## 4H-carborundum, Co_{i}, 4H polytype, charge +1, spin 1, about C3v symmetry, nucleus: C with 4 Si at 1.88 to 1.90 Å, 5.01 Å from the atom with the most spin, mean of 6 alike
PBEsol on HSE06 geometries results
isotropic ¹³C hyperfine coupling constant: 2.11 MHz
axial component b of the carbon-13 hyperfine tensor (A∥ = a + 2b): 0.25 MHz
local spin population from Voronoi analysis: 0.004 electrons

## C (carbon) (No. 227), Mg_{C}, charge +1, spin 3/2, about Td symmetry, nucleus: C with 4 C at 1.54 to 1.55 Å, 2.54 Å from the atom with the most spin, mean of 12 alike
PBEsol on HSE06 geometries results
isotropic ¹³C hyperfine coupling constant: 1.93 MHz
axial component b of the carbon-13 hyperfine tensor (A∥ = a + 2b): -0.35 MHz
local spin population from Voronoi analysis: 0.012 electrons

## diamond cubic elemental silicon (No. 227), C_{i}–Ge_{Si} complex, charge -1, spin 1/2, about Cs symmetry, nucleus: C with 3 Si at 1.76 to 1.80 Å, part of the defect, 1.76 Å from the atom with the most spin
DD-PBE0 on HSE06 geometries results
remark: rough, as it's sensitive to the k-mesh
isotropic ¹³C hyperfine coupling constant: 4.63 MHz
axial component b of the carbon-13 hyperfine tensor (A∥ = a + 2b): 1.66 MHz

## wurtzite AlN (P63mc), C on N's site next to interstitial H, charge -1, spin 1/2, about Cs symmetry, nucleus: C with 1 H at 1.76 Å and 4 Al at 1.91 to 1.96 Å, part of the defect, 1.76 Å from the atom with the most spin
DD-PBE0 on HSE06 geometries results
remark: this charge is never the stable one
isotropic ¹³C hyperfine coupling constant: 108 MHz
axial component b of the carbon-13 hyperfine tensor (A∥ = a + 2b): 22.8 MHz
local spin population from Voronoi analysis: 0.243 electrons

## zinc-blende GaAs (F-43m), interstitial C, charge +1, spin 1/2, about C2v symmetry, nucleus: C with 1 Ga at 1.90 Å and 2 As at 1.92 Å, part of the defect and with the most spin
HSE06 hybrid DFT results
isotropic ¹³C hyperfine coupling constant: 105 MHz
axial component b of the carbon-13 hyperfine tensor (A∥ = a + 2b): 61.1 MHz
local spin population from Voronoi analysis: 0.692 electrons
l = 0 projected spin population in the atom's PAW sphere: 0.027 electrons
PAW-sphere p spin population of the atom: 0.348 electrons

## beta-Si3N4 (P63/m), interstitial C, charge +3, spin 1/2, about Cs symmetry, nucleus: C with 3 N at 1.41 to 1.43 Å and 2 Si at 2.18 Å, part of the defect and with the most spin
DD-PBE0 on HSE06 geometries results
isotropic ¹³C hyperfine coupling constant: 232 MHz
axial component b of the carbon-13 hyperfine tensor (A∥ = a + 2b): 61.9 MHz
local spin population from Voronoi analysis: 0.545 electrons